Calculated properties

At the DFT-r2SCAN level, orthorhombic Li₅MnPt₆ [Immm] (remark: not the ground state) shows a DOS within ~0.4 eV of EF of 0.386 states/eV per atom, a spin polarization near the Fermi level of 7.17 %, a G_VRH of 48.27 GPa, an E_Hill of 126.6 GPa, a highest spin moment of any atom of 4.072 Bohr magnetons and a polycrystalline Poisson's ratio ν (Hill average) of 0.311.